{"compound": "Zr3Si3N8", "space_group": "P-6", "method": "PBEsol", "atomic volume [Å³ per atom]": 14}
{"compound": "MnZnS2 (manganese zinc sulfide)", "space_group": "Cm", "system": "-0.5% biaxial strain parallel to (001)", "method": "PBE", "longest Mn–neighbour distance in the first coordination sphere [Å]": 2.410, "strain along the (001) plane normal [%]": 0.376}
{"compound": "InAlO3 (indium aluminum oxide)", "space_group": "R32", "system": "-0.5% biaxial strain parallel to (0001)", "method": "PBE+D3(BJ)", "me* [mₑ]": 0.27}
{"compound": "intermetallic BaPtAl", "space_group": "P-6m2", "system": "using the BaPtSb cell parameters", "method": "PBE", "DOS within ~0.2 eV of EF [states/eV per atom]": 0.760, "⟨vF⟩ [10⁵ m/s]": 4.291}